| formula | symmetry | theory | absorption cross section per particle volume (C_abs/V) for a small sphere immersed in water, 400 to 700 nm [μm²/μm³] | absorption cross section per particle volume (C_abs/V) for a small sphere immersed in water, 700 to 1350 nm [μm²/μm³] |
|---|---|---|---|---|
| Ta2Rh9Zn | P4/mmm, no. 123 | DFT-r2SCAN | 8.8 | 3.2 |
| Ba2PdGa3Al4 | P-4m2 | DFT-r2SCAN | 13 | 6.0 |
| La3Mg2Zn7 | R-3m, no. 166 | DFT-r2SCAN | 18 | 4.4 |
| BaAu4Bi | F-43m, no. 216 | DFT-r2SCAN | 16 | 3.9 |
| Ba3Al2Sn2 | Immm | DFT-r2SCAN | 13 | 4.2 |
| Hf3NbAl2C2 | P3m1, no. 156 | DFT-r2SCAN | 14 | 6.1 |
| LaCoPN | P4/nmm, no. 129 | DFT-r2SCAN | 9.1 | 11 |
| Ag3In8Ga | Pm-3m, no. 221 | DFT-r2SCAN | 8.0 | 2.0 |
| HfAu5 | Cmmm, no. 65 | DFT-r2SCAN | 18 | 5.5 |
| Ca4Pt2Cu | R-3m | DFT-r2SCAN | 29 | 7.5 |
| MgPd12Bi3 | P4/mmm | DFT-r2SCAN | 12 | 3.3 |
| Y3CuGa12 | P4/mmm | DFT-r2SCAN | 8.9 | 2.7 |
| Rh2PdAl3 | P4/mmm | DFT-r2SCAN | 25 | 6.4 |
| TiCoIrPt | Pmmm, no. 47 | DFT-r2SCAN | 6.6 | 3.4 |
| In5Te3 | Cmcm | r2SCAN+rVV10 | 9.4 | 2.9 |
| HfPtAl2 | Cmcm, no. 63 | DFT-r2SCAN | 15 | 4.4 |
| BaMg2IrIn | P4/mmm, no. 123 | DFT-r2SCAN | 12 | 6.3 |
| Y2NiPt | Pmc2_1, no. 26 | DFT-r2SCAN | 19 | 5.4 |
| La2Ni3AuGa4 | P-4m2, no. 115 | DFT-r2SCAN | 22 | 6.0 |
| BaSrIn | Pnma, no. 62 | DFT-r2SCAN | 29 | 6.9 |
| La4Pt3Au | Pmm2 | DFT-r2SCAN | 18 | 9.1 |
| Sr3Al2Ge4 | C2/m, no. 12 | DFT-r2SCAN | 16 | 9.7 |
| Ba2GeSi3 | Fmmm, no. 69 | DFT-r2SCAN | 21 | 8.7 |
| Zr4N5 | I4/m, no. 87 | DFT-r2SCAN | 8.5 | 16 |